{"formula": "Zr3CN2", "sg": "No. 164", "xc": "PBEsol", "V/N [Å^3/atom]": 12.1}
{"formula": "Li2TaNbO6", "sg": "No. 146", "xc": "LAK", "remark": "doubtful", "effective mass of electrons [mₑ]": 1.38}